First-principles data

[RPBE//rev-vdW-DF2] RuO4 adsorbed on Ru(0001) with an H precoverage of 7.9 nm⁻², surface cell area 1.02 nm² (remark: the same calculation in rev-vdW-DF2 missed its lab check on clean surfaces; an adsorbed state may be short-lived; it may split as it lands; a ligand has nearly left the adsorbed molecule): change in E_ads with respect to the pristine surface (positive = less strongly bound) = 0.51 eV
[optB88-vdW//rev-vdW-DF2] CH3 adsorbed on Mo(110) precovered with 1.7 PhEt per nm², 1.75 nm² cell, PhEt: ethylbenzene (remark: the same calculation in rev-vdW-DF2 missed its lab check on clean surfaces; the search may have missed a lower arrangement of the layer; the clean surface's cell may differ in width): change in E_ads with respect to the pristine surface (positive = less strongly bound) = 0.06 eV